Simulation summary

Task: estimate the HISS result for ReRhCoSi (space group F-43m) (on the lattice of MnRhCoSi).
Answer: magnetic moment per atom 1.25 μB per atom

Q: What does HISS give for Bi2RuLiO6 (space group R3, #146) (remark: not the ground state)?
A: The magnetic moment per atom is 0.30 μB per atom.

Task: estimate the DFT (PBEsol) result for Mn3BiI3 (space group Pm) (remark: not the ground state).
Answer: magnetic moment per atom 2.04 μB per atom

Task: estimate the rVV10 result for Sn2MoSe6 (space group C2/m, #12).
Answer: magnetic moment per atom 0.07 μB per atom

Task: estimate the WC+SOC result for hcp Ni.
Answer: magnetic moment per atom 0.61 μB per atom
Experimentally, Ni (Fm-3m) has a saturation moment per atom of 0.616 μB (near 0 K).

Task: estimate the r2SCAN meta-GGA result for τ-AlMn (space group P4/mmm, #123).
Answer: magnetic moment per atom 1.35 μB per atom

Task: estimate the SOGGA result for ZrHfFe2Mn2Si4 (space group C222, #21) (+1.8% shear strain between [010] and [001]).
Answer: magnetic moment per atom 0.77 μB per atom

Q: What does DFT (PBEsol) give for AuVNb2 (space group Ama2, #40) (on the lattice of Nb2VRh)?
A: The magnetic moment per atom is 0.23 μB per atom.

Q: What does HISS give for GaCoMg (space group I4mm, #107)?
A: The magnetic moment per atom is 0.53 μB per atom.

Q: What does PBEsol+SOC give for AlTiHf2 (space group Fm-3m, #225)?
A: The magnetic moment per atom is 0.38 μB per atom.

Q: What does DFT (PBEsol) give for AlPd2V (space group Fm-3m, #225) (remark: not the ground state)?
A: The magnetic moment per atom is 0.45 μB per atom.

Task: estimate the DFT (PBEsol) result for MnAg8 (space group I4/mmm) (remark: not the ground state).
Answer: magnetic moment per atom 0.49 μB per atom